According to TASK, interstitial-type O defect near the interface of a monoclinic HfO₂(001) layer on non-crystalline SiO₂ (5.2 Å into the amorphous SiO2 from interface 2, bonded to 1 O + 2 Si at charge +1, bonded to 2 Si at charge -2) (remark: one site in one model; a metastable level in HSE06; the same calculation in HSE06 missed its lab check) has an E_t − E_V (0/-1, m-HfO₂) of 1.82 eV.